Task: estimate the AM05 result for a Sn-on-Mn substitution in beta-manganese dioxide (sublattice concentration 1/8).
Answer: density of states within about 0.4 eV of the Fermi level 0.240 states/eV per atom, spin polarisation near the Fermi level 6.14 %, net spin moment of the cell 2.862 μB and largest spin moment on one atom 2.522 μB

Q: What does AM05 give for monoclinic W$_2$Pt$_4$NiSi$_5$ [Pm]?
A: The density of states within about 0.4 eV of the Fermi level is 0.441 states/eV per atom.

Task: estimate the PBE+D3(BJ) result for a neutral S vacancy defect (site 3 of 8) in triclinic NbWMo$_2$S$_8$ [P1] (24-site supercell) (remark: doubtful: it relaxed to a cell whose proportions differ from the given one's by over 8%).
Answer: density of states within about 0.4 eV of the Fermi level 0.298 states/eV per atom

Task: estimate the PBEsol result for a Ti-on-Zr substitution in trigonal ZrMoN$_2$ [P3m1] (sublattice concentration 1/9).
Answer: density of states within about 0.4 eV of the Fermi level 0.523 states/eV per atom